Computed values

Q: What does DFT-PBE give for the (11-20) surface plane of LiPt (P-6m2) (8.3 Å film)?
A: The density of states within about 0.2 eV of the Fermi level is 0.534 states/eV per atom.

Task: estimate the DFT-PBEsol result for the (001) surface plane of IrCoGeSi (P21) (9.4 Å film).
Answer: density of states within about 0.2 eV of the Fermi level 0.717 states/eV per atom

Q: What does DFT-PBE give for a (010) slab of InSb (about 9 Å thick, with As for the outermost Sb) (remark: doubtful)?
A: The density of states within about 0.2 eV of the Fermi level is 0.497 states/eV per atom.

Task: estimate the DFT-PBEsol result for the (010) surface plane of IrPtGe2 (Pmn21) (11.0 Å film).
Answer: density of states within about 0.2 eV of the Fermi level 0.511 states/eV per atom

Task: estimate the DFT-PBEsol result for the (001) surface plane of TiAl (C2/m) (4.3 Å film).
Answer: density of states within about 0.2 eV of the Fermi level 1.448 states/eV per atom

Task: estimate the DFT-PBE result for a two-dimensional crystal of ZrTiS2Se2 (Pm) (1 layer) (remark: doubtful).
Answer: density of states within about 0.2 eV of the Fermi level 0.124 states/eV per atom

Q: What does DFT-PBE give for the (10-10) surface of AuCuSn2 (P-3m1) (14.9 Å film)?
A: The density of states within about 0.2 eV of the Fermi level is 0.417 states/eV per atom.

Task: estimate the DFT-PBEsol result for the (11-20) surface of PbSiGe2 (R3m) (6.3 Å film).
Answer: density of states within about 0.2 eV of the Fermi level 0.277 states/eV per atom

Task: estimate the AM05 result for the (10-10) surface plane of HfN (P63/mmc) (10.9 Å film).
Answer: density of states within about 0.2 eV of the Fermi level 0.381 states/eV per atom

Task: estimate the AM05 result for the (001) surface of Ta2WSi6 (C222) (13.1 Å film).
Answer: density of states within about 0.2 eV of the Fermi level 0.589 states/eV per atom

Q: What does DFT (LDA) give for the (0001) surface plane of 4H-Ag (P63/mmc) (16.3 Å film)?
A: The density of states within about 0.2 eV of the Fermi level is 0.289 states/eV per atom.

Q: What does DFT-PBE give for the (11-20) surface plane of SrAlGe (P-6m2) (6.5 Å film)?
A: The density of states within about 0.2 eV of the Fermi level is 0.381 states/eV per atom.

Task: estimate the DFT-PBE result for the (110) surface plane of B2 PdAl (Pm-3m) (10.8 Å film).
Answer: density of states within about 0.2 eV of the Fermi level 0.338 states/eV per atom

Q: What does PBE+D3(BJ) give for a two-dimensional crystal of Nb3Se2S4 (P1) (1 layer)?
A: The density of states within about 0.2 eV of the Fermi level is 0.868 states/eV per atom.

Task: estimate the DFT-r2SCAN result for the (0001) surface plane of Zr3Al (P63/mmc) (5.0 Å film).
Answer: density of states within about 0.2 eV of the Fermi level 1.854 states/eV per atom

Task: estimate the DFT-PBEsol result for the (100) surface plane of D022 NbAl3 (5.7 Å film).
Answer: density of states within about 0.2 eV of the Fermi level 0.683 states/eV per atom

Q: What does DFT-PBEsol give for the (100) surface plane of NiCu (C2/m) (6.2 Å film)?
A: The density of states within about 0.2 eV of the Fermi level is 1.075 states/eV per atom, the spin polarisation near the Fermi level is -56.08 % and the largest spin moment on one atom is 0.478 μB.

Q: What does PBE+rVV10L give for the (001) surface plane of RhO2 (P42/mnm) (7.7 Å film)?
A: The density of states within about 0.2 eV of the Fermi level is 0.884 states/eV per atom.

Q: What does PBE+D3(BJ) give for the (111) surface plane of L12 LiAl3 (7.0 Å film) (remark: doubtful)?
A: The density of states within about 0.2 eV of the Fermi level is 0.441 states/eV per atom.

Task: estimate the DFT-PBEsol result for the (11-20) surface plane of PdNiSi (P3m1) (4.0 Å film).
Answer: density of states within about 0.2 eV of the Fermi level 0.856 states/eV per atom

Q: What does DFT-PBE give for the (001) surface plane of MnP-type PdSi (12.4 Å film)?
A: The density of states within about 0.2 eV of the Fermi level is 0.476 states/eV per atom.

Task: estimate the DFT-PBE result for Li2MnCoAs2 (P-4m2) (remark: doubtful).
Answer: density of states within about 0.2 eV of the Fermi level 0.580 states/eV per atom, spin polarisation near the Fermi level 0.56 % and largest spin moment on one atom 2.507 μB

Task: estimate the DFT-PBEsol result for the (110) surface plane of CsCl-type ScAg (7.2 Å film).
Answer: density of states within about 0.2 eV of the Fermi level 1.199 states/eV per atom

Task: estimate the DFT-PBE result for the (001) surface plane of IrPd2NiGe2 (P-4m2) (19.3 Å film).
Answer: density of states within about 0.2 eV of the Fermi level 0.466 states/eV per atom

Q: What does DFT-PBEsol give for the (001) surface plane of perovskite LaTiO3 (Pnma) (8.3 Å film)?
A: The density of states within about 0.2 eV of the Fermi level is 0.479 states/eV per atom.

Task: estimate the DFT-PBE result for a two-dimensional crystal of HfTaS2Te2 (P2/m) (2 layers).
Answer: density of states within about 0.2 eV of the Fermi level 0.512 states/eV per atom

Q: What does DFT (LDA) give for the (100) surface plane of Mn2SiGe (P21) (13.7 Å film)?
A: The density of states within about 0.2 eV of the Fermi level is 0.755 states/eV per atom, the spin polarisation near the Fermi level is -24.59 % and the largest spin moment on one atom is 2.600 μB.

Q: What does r2SCAN+rVV10 give for MnFe2Co2 (Immm)?
A: The density of states within about 0.2 eV of the Fermi level is 0.653 states/eV per atom, the spin polarisation near the Fermi level is -49.21 % and the largest spin moment on one atom is 3.157 μB.

Q: What does PW91 give for a (111) film of CoSi2 (about 12 Å thick, with V for the outermost Si) (remark: doubtful)?
A: The density of states within about 0.2 eV of the Fermi level is 0.452 states/eV per atom.

Task: estimate the DFT (LDA) result for TiTaRu2 (P4/mmm).
Answer: density of states within about 0.2 eV of the Fermi level 0.845 states/eV per atom and mean Fermi velocity 2.951 10⁵ m/s

Task: estimate the DFT-PBE result for the (010) surface plane of ScTiN2 (Pmmn) (4.4 Å film).
Answer: density of states within about 0.2 eV of the Fermi level 0.449 states/eV per atom

Task: estimate the optB88-vdW result for the (10-10) surface plane of PtSb2 (P-3m1) (3.5 Å film).
Answer: density of states within about 0.2 eV of the Fermi level 1.032 states/eV per atom